DFT results

N absorbed interstitially just under the (100) surface of Mo, the most weakly bound atom of an adsorbed layer of 10.1 N atoms/nm² (8 per cell), with the others left on the surface, most stable site up to 2.15 Å deep; rev-vdW-DF2; vibrational frequency of N in the fixed host (lowest of three modes) 359 cm⁻¹; vibrational frequency of N in the fixed host (middle of three modes) 416 cm⁻¹; vibrational frequency of N in the fixed host (highest of three modes) 601 cm⁻¹
subsurface interstitial N under the Mo/Si-terminated tetragonal MoSi2(110) surface, the most weakly bound atom of an adsorbed layer of 5.6 N atoms/nm² (3 per cell), with the others left on the surface, most stable site up to 2.15 Å deep; rev-vdW-DF2 (remark: metastable, as a structure with another adatom moved lies lower); vibrational frequency of N in the fixed host (lowest of three modes) 397 cm⁻¹; vibrational frequency of N in the fixed host (middle of three modes) 455 cm⁻¹; vibrational frequency of N in the fixed host (highest of three modes) 628 cm⁻¹
atomic N adsorbate on the Cu(110) slab, 1.8 N atoms/nm², most stable site; rev-vdW-DF2; vibrational frequency of N in the fixed host (lowest of three modes) 323 cm⁻¹; vibrational frequency of N in the fixed host (middle of three modes) 356 cm⁻¹; vibrational frequency of N in the fixed host (highest of three modes) 406 cm⁻¹